Simulation summary

crystal; space group; theory; remark; mixing enthalpy with respect to R-3c LaGaO3 and R-3c YGaO3 [meV atom⁻¹]
rhombohedral Ga2LaO6Y; R32; DFT-LDA; doubtful: the cell and its end members may not have kept one structure; 12.96